Simulation summary

GeH on BiTeI by r2SCAN+rVV10 (remark: unreliable, as it has next to no gap) → interlayer binding energy 8.16 meV Å⁻², interlayer dipole step 0.01 eV